Computed values

scalar-relativistic LDA run on free pair of neutral neon and tellurium atoms, lowest state found, E(AB) − E(A) − E(B) (remark: not checked against measurements) finished: energy relative to the separated atoms at R = 0.2 Å = 9371.8 eV, energy relative to the separated atoms at R = 0.25 Å = 5768.0 eV, energy relative to the separated atoms at R = 0.3 Å = 3813.4 eV, energy relative to the separated atoms at R = 0.35 Å = 2657.7 eV, energy relative to the separated atoms at R = 0.4 Å = 1898.2 eV, energy relative to the separated atoms at R = 0.45 Å = 1370.6 eV
ωB97M-V/SMD//B3LYP-D4 run on reaction of H₃PO₄ with the SiF₂O(SiH₂O)₂ ring (a cluster representing strained SiO₂) in water that breaks the Si–O bond of SiF₂-O, associative pathway, 3 additional explicit waters, etchant concentration 1 mol/L (remark: this method missed its lab check) finished: electronic energy ΔE of the prereaction complex referenced to the free reactants = -36.4 kJ/mol, ΔE‡_el (separated reactants → TS1, Si-O bond formation) = -34.2 kJ/mol, ΔEel (separated reactants → INT1 adduct) = -32.8 kJ/mol, electronic energy change from the isolated reactants to transition state 2 (hydrogen transfer) = -16.5 kJ/mol, electronic energy of the second reaction intermediate (adduct) measured from the reactants at infinite separation = -19.9 kJ/mol, ΔE(TS3, Si–O cleavage) relative to isolated reactants = -18.1 kJ/mol
HSE06 hybrid DFT run on polar orthorhombic (Pca21) ZrO2 with Ge on 3.12% of the cation sites and Ti on 3.12% of the cation sites, stress-free, one quasi-random Zr30GeTiO64 cell (remark: not checked against measurements) finished: unit-cell edge length a = 5.292 angstrom, b lattice parameter = 5.039 angstrom, lattice constant c = 5.069 angstrom
r²SCAN+rVV10 run on polar orthorhombic (Pca21) Hf₀.₅Zr₀.₅O₂, epitaxial constraint: polar phase (001), biaxial strain +3%, orientation of lowest energy for this phase, 1 SQS, Hf₁₆Zr₁₆O₆₄ (remark: not checked against measurements) finished: total energy difference with respect to the Pca2_1 ferroelectric film = -21.5 meV per formula unit
LAK on r²SCAN geometries run on a-InGaZnO₄ cooled at a rate of 3 × 10¹² K/s, In atom (neighbours O at 2.05, 2.15, 2.21, 2.23 and 2.56 Å; nearest metal Zn at 3.14 Å; 1.99 Å from the defect) with the most spin in its sphere at an O vacancy (charge +1; the missing O was bonded to 2 In and 1 Zn; nearest metals Zn at 1.9 Å, In at 2.0 Å, In at 2.0 Å, Ga at 3.3 Å and Zn at 3.6 Å) (remark: a learned potential made the glass; this form is never the stable one in HSE06) finished: s contribution to the local spin moment in the PAW sphere = 0.048 electrons, p-electron spin moment of the atom within its PAW sphere = 0.037 electrons, nd↑ − nd↓ in the atom's PAW sphere = 0.006 electrons
optB88-vdW//rev-vdW-DF2 run on reaction Ni(tmeda)Cl* + Al(CH3)3Cl* → Ni(tmeda)(CH3)Cl* + Al(CH3)2Cl* on Al/Ni-terminated NiAl(110), tmeda: tetramethylethylenediamine (remark: this method puts whole depositions too far uphill; a bond is so stretched that an adsorbate may be little more than its pieces) finished: reaction energy relative to isolated adsorbed species, without coadsorbate interactions = 0.22 eV
r²SCAN+rVV10+SOC run on W adatom defect in free-standing monolayer MoS₂ (2H phase) (remark: the same atoms are lower as another defect; such values missed their lab check) finished: (2+/+) defect level above the top of the valence band = -0.50 eV, (2+/+) defect level below the bottom of the conduction band = 2.23 eV, ε(+2/+1) vs. vacuum = -6.62 eV, (+/0) defect level above the top of the valence band = 0.51 eV, donor ionization energy (+/0) = 1.22 eV, ε(+1/0) vs. vacuum = -5.62 eV
DD-PBE0 on HSE06 geometries run on baddeleyite (ZrO₂), Zr vacancy, charge -1, spin 1/2, about C1 symmetry, nucleus: O with 1 O at 1.31 Å and 2 Zr at 2.20 to 2.39 Å, 1.31 Å from the atom with the most spin (remark: the state is in doubt) finished: a_iso(¹⁷O) = -29.6 MHz, anisotropic part b of the ¹⁷O hyperfine interaction (A∥ = a_iso + 2b) = -57.8 MHz, ¹⁷O CQ = -13.7 MHz, spin density integrated over the atom's Voronoi cell = 0.326 electrons
PBE0-D3(BJ) on r²SCAN+rVV10 geometries run on Hf₂Si₂O₅N₂ glass, reaction Hf-N + HF → Hf-F + H-N of one molecule with one Hf-N bond, attack at the Hf of one HfO3N4 unit, 2.21 Å bond picked for low saddle-point energy, leaving N attached to 2 Si and 2 Hf at 94°, 94° and 142° to this bond (remark: the same calculation in r2SCAN+rVV10 missed its lab check on reaction energies; a learned potential made the glass; other bonds change too; the search is unsure in glasses with a metal; the molecule splits at another bond first; the attacked bond doesn't fully break) finished: net reaction energy E_rxn (reference: molecule in vacuum and empty glass matrix, negative values favorable) = -1.21 eV
rev-vdW-DF2 run on an adlayer of atomic C on Rh(111), 1.01 nm² cell finished: ΔEf per adsorbate at 1.0 nm^-2 vs. CH₄(g) and H₂(g), mean = 1.39 eV, ΔEf per adsorbate at 4.0 nm^-2 vs. CH₄(g) and H₂(g), mean = 1.51 eV, ΔEf per adsorbate at 6.0 nm^-2 vs. CH₄(g) and H₂(g), mean = 1.70 eV, ΔEf per adsorbate at 7.9 nm^-2 vs. CH₄(g) and H₂(g), mean = 1.88 eV, ΔEf per adsorbate at 8.9 nm^-2 vs. CH₄(g) and H₂(g), mean = 2.04 eV, ΔEf per adsorbate at 9.9 nm^-2 vs. CH₄(g) and H₂(g), mean = 2.19 eV
HSE06 on r²SCAN+rVV10 geometries run on free-standing (011) slab of nonpolar orthorhombic (Pbcn) Hf₀.₅Zr₀.₅O₂ with 5 cation layers, hkl relative to a 4.9 Å × 5.7 Å × 5.2 Å cell, alternating Hf and Zr cation planes, unpassivated (remark: this method missed its lab check; it may have no barrier to the lower form; only metastable; the k-mesh can miss a band edge) finished: ionization energy (IE) from the bulk VBM to the higher of the two faces' vacuum levels = 7.66 eV, ionization energy from the bulk VBM at the surface with the lower vacuum level = 7.37 eV
r²SCAN ΔSCF on r²SCAN+rVV10 geometries run on clean (0001)-oriented α-Al₂O₃ surface, F atom (bonded to Al of the surface; one of 2 alike) of reacted SiF2 (split into Si (on O) and 2 × F (on Al)), at a coverage of 0.73/nm² (remark: its lab check passed, but had no case like this; other products may be lower) finished: F 1s core ionization energy (relative to the vacuum level of the surface with no adsorbate, calibrated using one experimental peak) = 688.91 eV